Calculated properties

Crystal, System, Theory, Remark, Result
wurtzite Al0.67Sc0.33N with 16.7% Ga on the cation sublattice, "(0001) layer under equibiaxial strain of -2%, one Al24Sc16Ga8N48 special quasi-random cell, domain-wall-free polarity inversion through the h-BN-like layered structure", DFT (LDA), -, switched charge density along c divided by two (Ps) 125.7 μC cm⁻²
Ru monomer on Ta(110) with a quarter of the first-layer atoms replaced by Mo, -, transition-state theory on RPBE with r2SCAN+rVV10's prefactor, not checked against measurements; the added element's arrangement is assumed, Γ_hop per path in the easiest direction at 25 °C 0.13 s⁻¹; Γ_hop per path in the easiest direction at 100 °C 55 s⁻¹; Γ_hop per path in the easiest direction at 250 °C 57000 s⁻¹; Γ_hop per path in the easiest direction at 400 °C 2.6e+06 s⁻¹
"amorphous multicomponent oxide with In, Ga and Zn cations in a mole ratio of 1:3:6", "Zn atom (bonded to 4 O; to 5 O without the defect; 2.01 Å from the defect) at an O vacancy holding one H (charge -1; as H on metal; the missing O was bonded to 1 Ga and 3 Zn; nearest metals Ga at 1.7 Å, Zn at 2.0 Å, Zn at 2.7 Å, Zn at 3.1 Å and Zn at 3.2 Å)", HSE06 on r2SCAN geometries, "such values missed their lab check; a learned potential made the glass; it may ionize in a larger cell; metals trap two of the electrons, and in HSE06 such forms are almost never as stable as charge +1; the sign means little, as η is near 1", ⁶⁷Zn quadrupolar coupling constant C_Q -32.9 MHz
otherwise Cl-terminated Si(001)-(2×1) with rebonded SB steps, "reaction H* + H* → H2(g) (recombinative desorption) at two neighbouring rebonded atoms at a step's foot (Ge-H and Ge-H), periodic surface cell, 4.73 nm²", rev-vdW-DF2//r2SCAN+rVV10, "r2SCAN+rVV10 missed its lab check on barriers; a state with two lone dangling bonds may have a lower, spin-polarized form; its electronic state is in doubt", "energy barrier of the reverse surface reaction, from adsorbed products -0.05 eV"